formula & space group & system & method & remark & result \\
\hline
Al$_{2}$PAs & #8 & uniaxially strained by +0.5% along [100] & PBEsol & - & largest Al–ligand distance in the first coordination shell 2.459 Å; average lateral strain -0.113 % \\
WMo$_{3}$S$_{3}$Se$_{5}$ & #156 & biaxial ε$_{∥}$ = -3.6%, (0001) plane & GFN1-xTB (tight binding) & doubtful: it relaxed to a cell whose proportions differ from the given one's by over 8% & effective mass of electrons 1.04 m₀ \\
MnSb$_{2}$F$_{12}$ & - & two-dimensional (2D) nanosheet, in-plane uniaxial ε = +1.5%, ⊥ shortest lattice translation, other dimensions kept constant & r²SCAN & - & EA 5.65 eV \\
ZrTi$_{3}$O$_{8}$ & #71 & +2% biaxial (001) strain at constant perpendicular cell length & PBE & doubtful & effective mass of electrons 1.03 m₀ \\
ZrNbN$_{2}$ & #166 & - & LAK & - & density of states within about 0.2 eV of the Fermi energy 0.355 states/eV per atom; mean Fermi velocity ⟨v$_{F}$⟩ 8.324 10⁵ m/s \\
TiV$_{2}$NbO$_{8}$ & #35 & - & WC & - & density of states within about 0.4 eV of the Fermi energy 0.379 states/eV per atom; spin polarization P close to the Fermi level 88.81 %; maximum spin magnetic moment on a single atom 1.092 μB \\
K2NiF4-type Ca$_{2}$SiO$_{4}$ & - & biaxial ε$_{∥}$ = +2%, (110) plane & LDA & - & calculated energy gap 4.12 eV \\
ZnWO$_{4}$ & #13 & biaxial ε$_{∥}$ = -1%, (100) plane & mBJ & - & calculated energy gap 3.88 eV \\